At the B2GP-PLYP-D3(BJ)//ωB97X-D3(BJ) level, the electron-attachment-induced cleavage of vapor-phase PCl2(NiPr2) into neutral PCl(NiPr2) and the atomic chlorine anion (remark: not checked against measurements) shows a reaction threshold energy from thermochemistry at 0 K of -0.06 eV.
At the r²SCAN level, Li substituting for Ga adjacent to Sn substituting for Ga in α-gallium nitride (charge -1, Cs symmetry, local vibrational mode: the 9th highest of 9, in a phonon gap) (remark: its lab check passed, but had no case like this) shows a harmonic isotope shift for ⁷Li → ⁶Li substitution at the defect Li site of 10.0 cm⁻¹ and a harmonic ¹⁴N → ¹⁵N isotope shift for an N atom 2.03 Å from the defect Li atom of -3.1 cm⁻¹.
According to optB88-vdW//rev-vdW-DF2, Si2H6 adsorbed on Mo(110) with an I precoverage of 5.3 nm⁻² (1.12 nm² of surface per periodic cell) (remark: the same calculation in rev-vdW-DF2 missed its lab check on clean surfaces; an adsorbed state may be short-lived; only a state on top of the layer, and a chemisorbed one may have been missed; it may split as it lands) has an adsorption energy (negative values indicate binding) of -0.39 eV.
At the HSE06 ΔSCF on r2SCAN+rVV10 geometries level, an N atom (in a molecule with no bond to the surface; bonded to 2 C) of intact adsorbed 1,2,4-triazole on α-Al2O3 (0001) (hydroxylated, bridging OH: 15.3 nm⁻²) (areal coverage of 0.73 per square nanometer) shows a N 1s core ionization energy (relative to the vacuum level of the surface with no adsorbate, calibrated using one experimental peak) of 403.70 eV.
At the PBE0-D3(BJ)//ωB97X-D3(BJ) level, the reactant complex (RC) of the protolysis RuCl2(CO)3(g) + N2H4(g) → Ru(NH2NH)Cl(CO)3(g) + HCl(g) (S = 0) (remark: not checked against measurements) shows a relative enthalpy at 298 K (vs. separated reactants) of -170.2 kJ/mol.
According to r²SCAN, Li_i at the Si-terminated core of the 90° Shockley partial of a basal-plane dislocation in SiC (silicon carbide) (P6_3mc) (4H polytype, Burgers vector 1/3⟨1-100⟩, line along ⟨11-20⟩, glide plane (0001), core structure: glide set, with the single-period reconstruction, one defect per 12.3 Å of line) has a d_NN(Li), bulk, q = +1 of 1.89 Å and a net charge on the lithium atom from Löwdin population analysis, for the bulk defect with total charge +1 of 0.79 e.
According to rev-vdW-DF2 on r2SCAN+rVV10 geometries, Re single atom + 21.8° 5/7 tilt GB (N-N bonds) in free-standing h-BN monolayer (remark: not checked against measurements; the saddle is unconfirmed; a trap on the path costs more to leave; from below, a trap on the path costs more to leave; assumes that the spin changes freely) has a penetration barrier from above, relative to the landing site of 0.84 eV and a bottom-to-top penetration barrier (E_b) from the as-landed adsorbed state of 0.65 eV.
At the HSE level, Cl interstitial in amorphous In-Ga-Zn-O (In:Ga:Zn = 4:1:1) (average over sites, Fermi energy at the conduction band bottom, with respect to ½Cl2) (remark: a learned potential made the glass; not checked against measurements) shows an E^f (q = -1) of -0.56 eV.
According to rev-vdW-DF2, the reaction Al(acac)Cl2* → Al(acac)Cl* + Cl* on Al-terminated NiAl(100) (acac: acetylacetonate) has a d(Al–Cl) at the transition state for the bond being cleaved of 3.37 Å, a modulus of the imaginary harmonic frequency of the transition structure on a rigid slab of 54 cm⁻¹, a net Bader charge of the adsorbate at the transition state of -2.63 e and a ZPE difference between transition state and initial state of -0.01 eV.
According to PW6B95-D3(BJ)//ωB97X-D3(BJ), the ligand-exchange pathway from Ti(CH3)Cl3 + Al(C2H5)3 to Ti(C2H5)Cl3 + Al(C2H5)2(CH3) in the gas phase (remark: not checked against measurements) has a singlet TS enthalpy at 298 K with respect to the isolated reactants (step 1 of 2) of -0.1 kJ/mol.
At the LAK on r2SCAN geometries level, a Zn atom (neighbours O at 1.95, 1.98 and 2.12 Å; H at 1.57 Å; nearest metal Zn at 2.58 Å; 1.57 Å from the defect) at interstitial H (charge -1; as H on metal; nearest metals Zn at 1.6 Å, Zn at 1.8 Å, Zn at 2.6 Å, Ga at 2.9 Å and Ga at 3.4 Å) in amorphous In-Ga-Zn-O (In:Ga:Zn = 1:3:6) (remark: such values missed their lab check; a learned potential made the glass; usually not the lowest form at this charge; includes a lasting rearrangement of the glass) shows a ⁶⁷Zn quadrupolar coupling constant C_Q of -24.8 MHz and a η (EFG) of 0.84.
At the GGA-PBEsol level, Mn_2 cluster on the clean InP(110) surface (lowest-energy structure found, unreacted with the surface) (remark: the same calculation in r2SCAN+rVV10 missed its lab check; an atom lies within the surface; the intact adatom is only metastable; a much lower form may have been missed; rests on an intact structure that is metastable against reacting with the surface; the heaped form may be barely stable, or a saddle) shows an E_b = [n E_adatom/slab − E_cluster/slab − (n − 1) E_slab]/n of 0.36 eV and an energy to remove one atom from the cluster as an isolated adatom of 0.71 eV.
According to r2SCAN + one-dimensional multiphonon theory with HSE06 coupling, a substitutional Au dopant adjacent to a substitutional Sn dopant in c-silicon (net magnetization 1 μB (q = 0), 0 μB (q = -1)) (remark: the carrier changes its orbital on the way; such values missed their lab check badly, and real capture can be far faster) has a direct multiphonon-emission cross section for conduction-band electron capture at 300 K, q = 0 of 1.3e-15 cm².
At the TASK level, an O vacancy near the interface between amorphous Al2O3 and bixbyite In2O3(001), Al2O3 on top (site in the amorphous Al2O3 film, 0.0 Å off interface 2, bonds to 2 aluminum and 2 indium) (remark: one site in one model; the defect moves or rebonds away from this site; includes a wider rearrangement of the stack; not converged with the cell's size; a lower structure may be missing; the same calculation in HSE06 missed its lab check) shows a position of the +2/0 defect level above the bixbyite In2O3 valence band maximum of 2.04 eV.
At the RPBE//rev-vdW-DF2 level, RhCl(PF3)2 on Rh(211) with 7.3 preadsorbed CO per nm² (1.78 nm² of surface per periodic cell) (remark: the same calculation in rev-vdW-DF2 missed its lab check on clean surfaces; it may split as it lands; a bond is so stretched that an adsorbate may be little more than its pieces; an adsorbed state may be short-lived) shows an E_ads − E_ads(clean surface), positive if weaker of 1.98 eV.
According to harmonic transition-state theory on r2SCAN+rVV10//rev-vdW-DF2, the reaction Ni(CH3N(CH3)CH2C(CH3)O)(dmap)* → Ni(dmap)* + CH3N(CH3)CH2C(CH3)O* on Ni(111) (dmap: 1-dimethylamino-2-propoxide) (remark: the same calculation in rev-vdW-DF2 missed its lab check on barriers; no saddle was found on the path) has a log10(k_f/s⁻¹) at 200 °C of 8.3, a log10(k_f/s⁻¹) at 300 °C of 9.4 and a log10(k_f/s⁻¹) at 400 °C of 10.2.
At the r²SCAN level, Au on Si's site in ZrSi2 (Cmcm) (the lowest of the inequivalent sites) (remark: not checked against measurements) shows an Au impurity formation energy, referenced to bulk Au and bulk Si of -0.19 eV.
According to r2SCAN+rVV10, a ferroelectric Pca2_1 Hf0.5Zr0.5O2(001) film sandwiched between Ti-terminated TiN(111) electrodes under short-circuit conditions (8 cation planes thick, ordered alloy, rock-salt TiN strained to fit the film, abrupt single-domain model, polarization counted from cubic fluorite, with Ta in place of all the outermost cations and 1/2 O added for each outermost cation at its top interface, polarized away from the top interface, at the interface that the polarization points toward) (remark: not checked against measurements; the film became distorted at an interface; the film reconstructed here) has a density of atomic contacts across the interface between film-side O and electrode-side Ti of 22.7 per nm², a length of the shortest contact between oxygen in the film and titanium in the electrode of 2.08 Å, an average O(film)–Ti(electrode) contact distance of 2.18 Å, a density of atomic contacts across the interface between film-side Hf and electrode-side Ti of 11.4 per nm², a length of the shortest contact between hafnium in the film and titanium in the electrode of 2.87 Å and an average Hf(film)–Ti(electrode) contact distance of 3.19 Å.
According to DFT-LDA, polar orthorhombic (Pca21) Hf0.25Zr0.75O2 with Mg on 3.12% of the cation sites and compensating vacancies on 1.56% of the O sites (stress-free, one quasi-random Zr24Hf7MgO63 cell) (remark: not checked against measurements) has a Hill bulk modulus, B_H of 221 GPa and a Hill average of the shear modulus, μ_H of 105 GPa.
At the LAK on r2SCAN geometries level, an O atom (neighbours Ga at 1.84 Å (which has 4 O), Zn at 1.91 Å (4 O), Zn at 1.91 Å (4 O); 3.47 Å from the defect) at an O vacancy with one H 4.1 Å away (charge -1; as H on metal; the missing O was bonded to 2 Ga and 1 Zn; the metals nearest to the vacant site are In at 2.0 Å, In at 2.1 Å, In at 2.4 Å, Ga at 2.8 Å and Ga at 3.5 Å) in glassy InGaZnO4 (remark: such values missed their lab check; a learned potential made the glass; it may ionize in a larger cell; metals trap two of the electrons, and in HSE06 such forms are almost never as stable as charge +1) shows a ¹⁷O NMR quadrupolar coupling parameter C_Q of 4.21 MHz and a η (EFG) of 0.72.
At the r2SCAN on HSE06 geometries level, B substituting for Al adjacent to Zr substituting for Al in w-aluminum nitride (charge -1, spin 1, about Cs symmetry, nucleus: N with 3 Al at 1.83 to 1.85 Å and 1 Zr at 2.40 Å, 2.4 Å from the atom with the most spin) (remark: sensitive to the k-mesh; in a test radical the isotropic part was over 25% off the all-electron value) shows a ¹⁴N Fermi contact hyperfine constant of 6.25 MHz and an axial part b of the ¹⁴N hyperfine interaction (A∥ = a_iso + 2b) of -0.81 MHz.
According to LC-ωPBE-D3(BJ)/SMD//B3LYP-D4, the etch reaction of GeH(GeH3)2-GeH3 with NH4⁺/HF2⁻ (germanium cluster model, Ge-Ge bond breaking, aqueous) (reactants plus 3 explicit H2O, preformed etchant complex conc. 1 M, direct non-adduct route) (remark: this method missed its lab check; no saddle was found, so a constrained structure stands in for it) has a Gibbs free energy of the first transition state (Ge-F bond formation and Ge-Ge bond cleavage) relative to the separated reactants at 25 °C of 174.5 kJ/mol.
According to GGA-PBEsol, layered hexagonal (held flat) AlN with Li on 12.5% of the cation sites and Ta on 12.5% of the cation sites (stress-free, one quasi-random Al36Li6Ta6N48 cell) (remark: not checked against measurements) has a relative energy with respect to the wurtzite phase of 18.4 meV per formula unit.
At the LAK on r2SCAN geometries level, a Zn atom (bonded to 5 O at 2.01 to 2.44 Å) in amorphous In-Ga-Zn oxide (In:Ga:Zn = 10:1:1) (defect-free, quenched sample 6) (remark: such values missed their lab check; a learned potential made the glass) shows a ⁶⁷Zn quadrupolar coupling constant C_Q of -16.6 MHz.